formula	method	remark	E(Se_Ag + V_Ag pair) − E(most stable Se state there) [eV]
grain boundary diffusion of Se along the Σ5 (210)[001] symmetric tilt grain boundary in fcc Ag	r²SCAN	this method missed its lab check	0.16